DFT results

We ran ωB97M-V//ωB97X-D3(BJ) on the gas-phase dissociative electron attachment e⁻ + IrMe(CO) → Ir(CO)⁻ + CH3 (remark: not checked against measurements; unsure, as CCSD(T) disagrees) and found that its reaction threshold energy from thermochemistry at 0 K is 1.35 eV.
When Ru in place of one Ir atom 0.3 Å below the Al/Ir-terminated IrAl(110) surface is calculated with RPBE on rescaled rev-vdW-DF2 geometries (remark: the same calculation in rev-vdW-DF2 missed its lab check on pure metals), the substitution energy of Ru for Ir relative to bulk Ru and bulk Ir is 0.72 eV and the ΔE_seg (this site minus the equivalent site at 4.4 Å depth) is 0.57 eV.
When PO/CoAl(110) with mixed Al/Co termination is calculated with rev-vdW-DF2, the shortest P–Co bond length between adsorbate and surface is 2.10 Å, the shortest P–Al bond length between adsorbate and surface is 2.65 Å and the O–P bond length in the adsorbate is 1.49 Å.
We ran r²SCAN ΔSCF on r²SCAN+rVV10 geometries on an O atom (in CO; bonded to C; one of 2 alike) of reacted Cr(CO)6 (split into C4CrO4 (on Ir) and 2 × CO (on Ir)) on clean Ir(111) surface (areal coverage of 0.98 per square nanometer) (remark: its lab check passed, but had no case like this; other products may be lower) and found that its E_B(O 1s) (E_F = 0, calibrated to one experimental line) is 532.06 eV.
We ran ωB97X-D3(BJ) on gaseous AlMe2(CH2Ph) (name: (benzyl)dimethylaluminium) and found that its shortest center-to-ligand Al-C distance is 1.953 Å, its largest Al–C separation between centre and ligand is 1.970 Å, its smallest ∠(C–Al–C) is 119 deg and its ∠(C–Al–C)_max is 121 deg.
We ran r²SCAN molecular dynamics on the recoil ejection of O from the surface of bare monoclinic HfO2(-111) (kick along the outward normal to the O atom, which has 2 O-Hf bonds to the surface and is outermost, 1.31 nm² cell at 0 K, one trajectory after a recoil of 10.97 eV) and found that its peak retarding force on the recoiling oxygen atom is 5.99 eV/Å, its upward displacement of the O atom at maximum force is 0.80 Å, its ejection angle from the surface normal as the O clears the surface is 27 deg, its lateral kinetic energy of the O atom as it clears the surface is 0.30 eV, its kinetic energy E_k of the slab as the oxygen atom comes free of the surface is 0.29 eV and its largest slab-atom displacement at the moment the ejected O comes clear is 0.20 Å.
When a Si dangling bond (backed by three O) near the interface of SiO2 on Si(001) under 1.5% biaxial tension (3.6 Å from interface 2 on the amorphous SiO2 side) is calculated with HISS (remark: one site in one model; the same calculation in HSE06 missed its lab check), the defect level (+1/0) above E_V of silicon is 0.17 eV.
We ran transition-state theory on HSE06-D3(BJ)//r²SCAN+rVV10 on the reaction SiH2Cl2(g) → SiHCl2* + H* (dissociative adsorption; SiHCl2 goes to the P atom and H to the Ge atom) at the two atoms of one dimer (bare Ge and bare P) on clean germanium (001) surface with a 2×1 reconstruction (lateral cell area of 2.56 nm²) (remark: r2SCAN+rVV10 missed its lab check on barriers; its electronic state is in doubt) and found that its log10 of the reaction rate per free site in s⁻¹ from the gas at 1 Torr and 300 °C is 2.6, its log10 of the reaction rate per free site in s⁻¹ from the gas at 1 Torr and 400 °C is 2.3 and its log10 of the reaction rate per free site in s⁻¹ from the gas at 1 Torr and 500 °C is 2.2.
We ran RPBE-D3//r²SCAN+rVV10 on TaCl5 adsorbed on amorphous SiO2 with 4.1 OH per nm² (coverage 0.69 per nm², intact) (remark: the same calculation in r2SCAN+rVV10 missed its lab check; one small patch, and a learned potential made the glass; the surface is metastable, as it has a lower form) and found that its adsorption energy (negative if bound) is -0.96 eV.
When MoO2Cl2 adsorbed on a full inhibitor layer of acetic acid (bound by AcOH + OH* → C2H3O2* + H2O; 4.5 per nm²) on hydroxylated monoclinic ZrO2(-111) facet bearing 4.5 bridging OH groups per square nanometer (slab cell with a surface area of 1.33 nm²) is calculated with transition-state theory on r²SCAN+rVV10 (remark: not checked against measurements; with estimated vibrations), the k_B T² d ln k_des/dT for molecular desorption at 400 °C is 1.83 eV, the log10 of the attempt frequency for molecular desorption in s⁻¹ at 400 °C is 18.7, the log10 of the first-order rate constant for molecular desorption in s⁻¹ at 250 °C is 1.0, the log10 of the first-order rate constant for molecular desorption in s⁻¹ at 400 °C is 4.9 and the log10 of the first-order rate constant for molecular desorption in s⁻¹ at 550 °C is 7.4.
We ran DFT (r2SCAN) on an O atom (bonded to 3 In and 1 Zn; 2.57 Å from the defect) at interstitial H (charge -1; as H on metal; nearest metals In at 1.9 Å, In at 1.9 Å, In at 2.1 Å, In at 3.0 Å and In at 3.2 Å) in In-Zn-O in the amorphous phase (In:Zn at. ratio 5:1) (remark: not checked against measurements; a learned potential made the glass; usually not the lowest form at this charge; without the cell's charged background, about 0.2 eV higher per unit of positive charge; with the core hole its sign may differ) and found that its O 1s XPS binding energy shift (initial-state approximation) referenced to the mean of all O sites in the defect-free film is 0.09 eV and its initial-state contribution to the O 1s binding energy shift, referenced to the same atom with no defect present is -0.11 eV.
We ran HSE06 on r²SCAN geometries on an O atom (bonded to 2 In and 1 Ga at 1.84 to 2.14 Å) in amorphous InGaZnO4 of low density (4.75 g/cm³) (defect-free, quenched sample 7) (remark: such values missed their lab check; a learned potential made the glass) and found that its nuclear quadrupole coupling constant C_Q of ¹⁷O is 5.21 MHz.
We ran ωB97M-V//ωB97X-D3(BJ) on the gas-phase reaction Si(CH3)3(OCH3) + cyclo[NHSiH2NHSiH2] → Si(CH3)3(cyclo[NSiH2NHSiH2]) + CH3OH (second reactant: a molecular model of a silazane ring of two Si; surface modeled: silicon nitride) and found that its Eckart tunneling correction factor for the highest transition state at 100 °C is 1.3, its Eckart tunneling correction factor for the highest transition state at 200 °C is 1.2, its Eckart tunneling correction factor for the highest transition state at 300 °C is 1.1 and its Eckart tunneling correction factor for the highest transition state at 400 °C is 1.1.
When the reaction Al(N(CH3)2)3I* → Al(N(CH3)2)3* + I* on Al-terminated γ-TiAl(110) is calculated with r²SCAN+rVV10//rev-vdW-DF2 (remark: the same calculation in rev-vdW-DF2 missed its lab check; the slab's lower magnetic state isn't used), the forward barrier E_a,fwd, referenced to the adsorbed reactant is 0.89 eV.
We ran PBEsol on HSE06 geometries on a gallium–nitrogen divacancy in GaN (charge +2, spin 1, about Cs symmetry, nucleus: Ga with 4 N at 1.87 to 1.97 Å, 4.67 Å from the atom with the most spin) and found that its C_Q(⁶⁹Ga) is -23.3 MHz and its Voronoi spin population of the atom is 0.004 electrons.
We ran r²SCAN+rVV10//rev-vdW-DF2 on the dissociation of adsorbed OSiO into adsorbed SiO and O on the Al/Rh-terminated RhAl(110) surface (remark: the same calculation in rev-vdW-DF2 missed its lab check) and found that its forward barrier E_a,fwd, referenced to the adsorbed reactant is 0.98 eV.